DFT results

DFT-HSE06 run on O vacancy with added H near the amorphous SiO2/amorphous InGaZnO4 interface, 5.6 Å deep in a-SiO2, measured from interface 1 (remark: one site in one model; not checked against measurements) finished: binding energy (positive if bound) relative to interstitial H 4.1 Å into the amorphous SiO2, Fermi level at the CBM of amorphous InGaZnO4 = 1.44 eV